Task: estimate the PET-OMat-S (machine-learned potential) result for WMo in Cmmm, orthorhombic (+2% biaxial strain in the (100) plane).
Answer: volume per atom 16.4 A^3/atom